formula & space group & system & theory & remark & substitution energy E$_{sub}$ [eV] \\
\hline
tetragonal As$_4$CuHf$_2$ & #115 & Ag incorporated on the Cu sublattice (AgCu), site fraction 1/4 & SOGGA & doubtful: it includes the strain energy of another functional's geometry & 0.65 \\